Computed values

Au5Sn (C2, #5) was studied in AM05, where its E_f equals -0.06 eV atom⁻¹. Experiment gives Au5Sn (ζ′, hcp, R32) a formation enthalpy of -34.8 kJ/mol. Within SevenNet-0 (machine-learned potential), Lu7InO12 (Pm, #6) is found to have an E_f of -3.32 eV atom⁻¹. Within r2SCAN+rVV10, InAgCu2Sn8 (I4/mmm, #139) is found to have an E_f of 0.11 eV atom⁻¹. Within AM05, Y3CuZn2 (P4/mmm, #123) is found to have an E_f of -0.29 eV atom⁻¹. Within optB88-vdW, Pb2CaSbBr2Cl (P4/mmm, #123) is found to have an E_f of -1.15 eV atom⁻¹. Within SevenNet-l3i5 (machine-learned potential), Sc2N (P-3m1, #164) is found to have an E_f of -1.30 eV atom⁻¹. Within vdW-DF-cx, SrMg2Sn2 (I4/mmm, #139) is found to have an E_f of -0.51 eV atom⁻¹. Pb2SeS (C2/m) was studied in PBEsol, where its E_f equals -0.55 eV atom⁻¹.